Computed values

Task: estimate the r2SCAN+U result for Sr4FePtO8 (space group Cmmm).
Answer: mean on-site force constant Φ_ii of Sr 104 N/m, mean on-site force constant Φ_ii of Fe 253 N/m, mean on-site force constant Φ_ii of Pt 662 N/m and mean on-site force constant Φ_ii of O 140 N/m

Q: What does r2SCAN meta-GGA give for Ba2WMoO8 (space group I-4)?
A: The mean on-site force constant Φ_ii of Ba is 95 N/m, the mean on-site force constant Φ_ii of W is 1044 N/m, the mean on-site force constant Φ_ii of Mo is 953 N/m and the mean on-site force constant Φ_ii of O is 250 N/m.

Task: estimate the r2SCAN+rVV10 result for AlC4N2H4Br3 (space group C2/c).
Answer: mean on-site force constant Φ_ii of Al 205 N/m, mean on-site force constant Φ_ii of C 828 N/m, mean on-site force constant Φ_ii of N 651 N/m, mean on-site force constant Φ_ii of H 234 N/m and mean on-site force constant Φ_ii of Br 79 N/m

Q: What does r2SCAN meta-GGA give for KBaB5O9 (space group P21/c)?
A: The mean on-site force constant Φ_ii of K is 46 N/m, the mean on-site force constant Φ_ii of Ba is 112 N/m, the mean on-site force constant Φ_ii of B is 602 N/m and the mean on-site force constant Φ_ii of O is 415 N/m.